DFT results

Formula  Space group  Case  Functional  Remark  Result
ordered Si0.5Ge0.5  #216  primary Ge recoil, E_PKA = 11.9 eV, single run, coordination 4 Si, 144-atom box, 0 K, recoil angle ≈3° to [-1-1-1] and 3° to a PKA-to-neighbor bond vector, impact parameter b = 0.1 Å for Si 2.4 Å ahead  HSE06 on r2SCAN geometries  not checked against measurements  stored energy E_stored of the displacement damage after structural relaxation 7.59 eV
Al2O3  -  recoiling Al atom, corundum structure, bonded to 6 O, 190-atom cell at 0 K, kicked along [1 -0.81 -0.19 -0.49], 39° from pointing at a bonded neighbour, on a line that passes 0.7 Å from the Al atom 3.1 Å ahead, one trajectory after a recoil of 56.3 eV  r²SCAN  not checked against measurements  stored energy E_stored of the displacement damage after structural relaxation 7.36 eV
Si3N4  -  recoiling N atom, β-Si3N4 structure, off the threefold axes, bonded to 3 Si, 182-atom cell at 0 K, kicked along [0.21 -0.78 0.57 1], 27° from pointing at a bonded neighbour, on a line that passes 0.8 Å from the Si atom 1.5 Å ahead  r2SCAN molecular dynamics  not checked against measurements  total formation energy of the relaxed defects left by a recoil of 24.8 eV 9.93 eV